Simulation summary

crystal & case & method & length of the new P-Si bond in the product [Å] & length of the new H-Si bond in the product [Å] \\
\hline
otherwise H-covered Si(001)-2×1 & reaction PH3(g) → PH2* + H* (dissociative adsorption) at neighbouring atoms of two dimers in one row (bare Si and bare Si), 2.36 nm² cell & r2SCAN+rVV10 & 2.27 & 1.49 \\